Calculated properties

Calculations on Cl at the Σ5 symmetric tilt GB in bcc W with boundary plane (310) and tilt axis [001] (on W sites, solute coverage 6.3 atoms/nm²) with PBEsol + Landauer transport (remark: the same calculation in r2SCAN missed its lab check on pure metals' clean boundaries; the solute changed the boundary's structure; may not be converged) yield a RA_doped − RA_clean of 0.92 fΩ m², a resistance-area product of 1.95 fΩ m², a mean electron reflection probability of 65.0 % and a Landauer G/A of 0.3329 ×10¹⁵ S/m².